Os2Sb2TeS (#2), uniaxial strain ∥ [010]: -3.6% / r²SCAN / longest Os bond length in the first coordination shell: 2.893 Å / average strain perpendicular to the loading direction: 0.838 %
LaOsAl4 (Pmma) / r²SCAN / longest Os bond length in the first coordination shell: 2.660 Å
La2OsRhSi4 (Amm2), +2% uniaxial strain along [100] / r²SCAN / longest Os bond length in the first coordination shell: 2.417 Å / average strain perpendicular to the loading direction: -0.618 %
Zr8OsRu (P-1), +0.8% uniaxial strain along [001] / r²SCAN / longest Os bond length in the first coordination shell: 2.833 Å / average strain perpendicular to the loading direction: -0.235 %
osmium gallium oxide (OsGaO4) (#14), under biaxial strain of -1% in the (100) plane / r²SCAN / longest Os bond length in the first coordination shell: 1.975 Å / strain perpendicular to the (100) plane: 0.787 %